First-principles data

4H-SnS$_2$, at a pressure of 8 GPa by rev-vdW-DF2 → strong-absorption edge at α = 10 × 10⁴ cm⁻¹ 1.996 eV, reflectance at 589 nm 40.32 %, index of refraction at 589 nm 4.355, extinction coefficient at 589 nm 0.717, index of refraction at 193 nm 1.886, extinction coefficient at 193 nm 2.701 [experiment: SnS2 (CdI2 type, P-3m1) at ambient pressure: refractive index = 2.72 (single crystal, at 2100 nm, in the basal plane, 300 K, reflectivity)]
Al5InSb2As4 (P3m1) by HSE06 → strong-absorption edge at α = 10 × 10⁴ cm⁻¹ 2.800 eV, reflectance at 589 nm 30.20 %, index of refraction at 589 nm 3.437, extinction coefficient at 589 nm 0.088, index of refraction at 193 nm 1.312, extinction coefficient at 193 nm 2.738
Al4CO4 (Cmc21), +6.75% shear strain between [010] and [100] by DD-RSH-CAM → strong-absorption edge at α = 10 × 10⁴ cm⁻¹ 7.271 eV, reflectance at 589 nm 6.508 %, index of refraction at 589 nm 1.685, extinction coefficient at 589 nm 0.000, index of refraction at 193 nm 1.955, extinction coefficient at 193 nm 0.002 [experiment: unstrained Al4CO4 (orthorhombic): refractive index = 1.985 (at 589 nm, least principal value)]
AlKSe$_2$ (I4/mcm), +1.2% (001) biaxial strain by r²SCAN → strong-absorption edge at α = 10 × 10⁴ cm⁻¹ 4.400 eV, reflectance at 589 nm 15.18 %, index of refraction at 589 nm 2.277, extinction coefficient at 589 nm 0.000, index of refraction at 193 nm 2.663, extinction coefficient at 193 nm 1.931
RhLiK$_2$F$_6$ (Fm$\bar{3}$m) by HSE06 → strong-absorption edge at α = 10 × 10⁴ cm⁻¹ 7.598 eV, reflectance at 589 nm 4.219 %, index of refraction at 589 nm 1.517, extinction coefficient at 589 nm 0.000, index of refraction at 193 nm 1.714, extinction coefficient at 193 nm 0.000
TiBa$_2$GeO$_6$ (P4/mmm) by MS1 → strong-absorption edge at α = 10 × 10⁴ cm⁻¹ 3.297 eV, reflectance at 589 nm 17.91 %, index of refraction at 589 nm 2.467, extinction coefficient at 589 nm 0.000, index of refraction at 193 nm 2.079, extinction coefficient at 193 nm 0.546
LuMoN3 (Ama2) by r²SCAN → strong-absorption edge at α = 10 × 10⁴ cm⁻¹ 2.082 eV, reflectance at 589 nm 33.31 %, index of refraction at 589 nm 3.649, extinction coefficient at 589 nm 0.522, index of refraction at 193 nm 2.042, extinction coefficient at 193 nm 1.734
Cu$_2$BiScSe$_4$ (Amm2, orthorhombic) by mBEEF → strong-absorption edge at α = 10 × 10⁴ cm⁻¹ 1.338 eV, reflectance at 589 nm 36.56 %, index of refraction at 589 nm 3.556, extinction coefficient at 589 nm 1.290, index of refraction at 193 nm 1.485, extinction coefficient at 193 nm 1.518
As$_{2}$CsMg$_{3}$PZn (Pmm2, no. 25), ε$_{biax}$ = -0.5% in the (010) plane by GAM → strong-absorption edge at α = 10 × 10⁴ cm⁻¹ 2.250 eV, reflectance at 589 nm 32.28 %, index of refraction at 589 nm 3.596, extinction coefficient at 589 nm 0.341, index of refraction at 193 nm 1.035, extinction coefficient at 193 nm 1.921
HfTi3O8 (P422), on the lattice of HfZr3O8 by PBEsol → strong-absorption edge at α = 10 × 10⁴ cm⁻¹ 2.713 eV, reflectance at 589 nm 26.43 %, index of refraction at 589 nm 3.088, extinction coefficient at 589 nm 0.281, index of refraction at 193 nm 1.780, extinction coefficient at 193 nm 1.978
CsKGe2Sb2 (P3m1), on the lattice of CsKGe2As2 by LAK → strong-absorption edge at α = 10 × 10⁴ cm⁻¹ 2.089 eV, reflectance at 589 nm 36.45 %, index of refraction at 589 nm 3.984, extinction coefficient at 589 nm 0.485, index of refraction at 193 nm 1.018, extinction coefficient at 193 nm 2.012
Al$_3$B$_3$N$_3$SbP$_2$ (P31m), +1.5% (0001) biaxial strain by TASK → strong-absorption edge at α = 10 × 10⁴ cm⁻¹ 3.214 eV, reflectance at 589 nm 23.48 %, index of refraction at 589 nm 2.879, extinction coefficient at 589 nm 0.062, index of refraction at 193 nm 2.314, extinction coefficient at 193 nm 1.538